Simulation summary

orthorhombic neptunium rhodium iridium boride NpRhIr2B2 (space group Cmmm, #65)
functional: r2SCAN
mean imaginary part of the interband dielectric function from 800 to 2500 nm: 32

Pd2AuIn2 (space group Cmc21)
functional: r2SCAN
electronic density of states N(EF) with SO coupling: 0.32 per eV per atom

monoclinic titanium tantalum sulfide Ti2TaS6 (space group C2/m, #12)
functional: r2SCAN+rVV10
formation energy per atom: -1.4 eV/atom

monoclinic WPO4F (space group C2/c, #15)
functional: r2SCAN+U
elastic constant C44: 5.2 GPa
elastic constant C55: 54.8 GPa
elastic constant C66: 57.9 GPa
elastic constant C15: -24.0 GPa
elastic constant C25: -13.1 GPa
elastic constant C35: 6.3 GPa

Th(SO4)(OH)2 (space group Pnma)
functional: r2SCAN shifted to the HSE06 gap
index of refraction for a-polarized light (589 nm): 1.67
refractive index for 589 nm light polarised parallel to the b-axis: 1.67
c-axis refractive index at 589 nm: 1.65

LaMnGa4 (space group Pmma)
functional: r2SCAN
magnitude of the Mn quadrupole coupling constant: 14.3 MHz
highest Mn NQR frequency: 3.80 MHz

monoclinic AlCu2Se2S (space group Cc, #9)
functional: r2SCAN
calculated bandgap energy: 0.0 eV

orthorhombic Ti2La2O7 (space group Cmc21, #36)
functional: r2SCAN
elastic constant C44: 46.2 GPa
elastic constant C55: 120 GPa
elastic constant C66: 75.5 GPa

monoclinic K3NpO6 (space group P21/c, #14)
functional: r2SCAN
⟨q_Bader⟩(K): 0.86 e
⟨q_Bader⟩(Np): 2.88 e
⟨q_Bader⟩(O): -0.91 e

YZrPd2 (space group Amm2)
functional: r2SCAN
real part of the relative permittivity at 633 nm: -1.0
Im(ε) at 633 nm: 19

monoclinic intermetallic Pt5Sn (space group C2/m, #12)
functional: r2SCAN
unscreened free-electron (Drude) plasma energy: 4.27 eV
lowest unscreened intraband plasma energy over electric-field directions: 4.12 eV
lowest volume plasmon energy Ep: 23.26 eV
quasi-static Q_LSPR (−ε1/ε2) at 633 nm: 0.43
solar absorptivity of the opaque material: 33 %
daylight transmission at 10 nm thickness: 20 %

rhombohedral intermetallic BaPdZn2 (space group R3m, #160)
functional: r2SCAN
plasma frequency: 4.94 eV
r.m.s. Fermi speed: 6.24 ×10⁵ m/s
product of electrical resistivity ρ and carrier mean free path λ: 14.0 ×10⁻¹⁶ Ω m²
minimum plasma energy ħω_p: 3.23 eV
largest principal value of ωp: 5.60 eV
ρ × λ (best axis): 11.7 ×10⁻¹⁶ Ω m²

triclinic potassium titanium bromide KTiBr3 (space group P1, #1)
functional: r2SCAN+U+rVV10 shifted to the HSE06 gap
long-wavelength refractive index: 1.83
optical permittivity ε_opt: 3.34
RI at 589 nm: 1.87
Δn (long-wavelength limit): 0.065
refractive-index anisotropy at 589 nm: 0.081
direct-transition absorption onset at α = 1 × 10⁴ cm⁻¹: 3.67 eV

hexagonal potassium sodium aluminum antimonide K6Na3AlSb4 (space group P63/mmc, #194)
functional: r2SCAN
r2SCAN Eg w/o SOC: 1.27 eV

Y5Rh4Ga (space group P4/mmm)
functional: r2SCAN
lightness (L*): 73
a* coordinate in CIELAB color space: 7
CIELAB b*: 6
chroma in the CIE L*a*b* colour space: 9

tetragonal GaCdBO4 (space group I-4, #82)
functional: HSE06
calculated bandgap energy: 4.3 eV